Simulation summary

DFT (r2SCAN) predicts that C on Si's site near the interface of nitrided SiO2 on the polar faces of 4H-SiC (0.9 Å into the amorphous SiO2 from interface 2, the C face, (000-1), of 4H-SiC against nitrided SiO2, at a site bonded to 1 C + 3 O) (remark: one site in one model; one charge is only metastable; includes a wider rearrangement of the stack; not converged with the cell's size; the same calculation in HSE06 missed its lab check) has a (+2/0) charge transition level above the VBM of 4H-SiC of -0.75 eV.